We ran HSE06 on intermetallic HfNbSn (space group I4/mmm) and found that its calculated band gap is 0.00 eV. When the (010) surface of In2Al3P3As2 (space group Imm2) (8.1 Å film) is calculated with HSE06, the calculated band gap is 1.57 eV. We ran HSE06 on the (100) surface of Pb3Sn2SeTe4 (space group I4/mmm) (6.7 Å film) and found that its calculated band gap is 0.00 eV. When a (100) thin film of ordered Ca₃Ga₀.₅Al₀.₅ (film thickness ca. 13 Å, Miller indices {110} in the underlying tetragonal lattice, Zn substitution at the outermost Al positions) is calculated with HSE06, the calculated band gap is 0.00 eV. We ran HISS on the (110) surface of Zr2CoGe (space group P21/m) (9.0 Å film) and found that its calculated band gap is 0.00 eV. When a sheet of HfSn4S9Se (space group Cm) (1 layer) is calculated with r²SCAN+D3(BJ), the calculated band gap is 0.92 eV. When arsenic(III) sulfide (space group C2) is calculated with HSE06+D3(BJ), the calculated band gap is 1.17 eV. Experimentally, As2S3 (amorphous) has an optical gap of 2.4 eV (Tauc gap, bulk glass, approximate). We ran r2SCAN on intermetallic AuAg₈ (100) (space group I4/mmm) (8.6 Å thick film) and found that its calculated band gap is 0.00 eV.